Calculated properties

[DFT-HSE06] hexagonal NiSrO3 (space group P63/mmc) (remark: doubtful: two programs disagree under PBEsol): reflectivity at 589 nm = 18.51 %, 589 nm extinction coefficient = 0.000, RI at 193 nm = 1.279
[DFT-PBEsol] MoCuAl2 (space group P4/mmm), +2.4% biaxial strain in the (100) plane, other dimensions held: reflectivity at 589 nm = 47.68 %, RI at 589 nm = 3.310, 589 nm extinction coefficient = 2.594, RI at 193 nm = 1.979, 193 nm extinction coefficient = 2.585
[DFT-PBEsol] K2PdSe2 (space group Cmc21), on the lattice of K2PdS2 (remark: doubtful): reflectivity at 589 nm = 33.84 %, 589 nm extinction coefficient = 0.975
[DFT-PBEsol] InGaB4 (space group Immm): reflectivity at 589 nm = 86.92 %, RI at 589 nm = 1.066, 589 nm extinction coefficient = 5.323, RI at 193 nm = 2.188, 193 nm extinction coefficient = 3.124